Computed values

With r²SCAN, we obtain for Zr2CoZn3 in R-3m an interband ε2 (0.5 eV) of 51, an interband ε2 (0.75 eV) of 45, an interband ε2 (1 eV) of 42, an interband ε2 (1.25 eV) of 36, an interband ε2 (1.5 eV) of 30 and an interband ε2 (2 eV) of 17.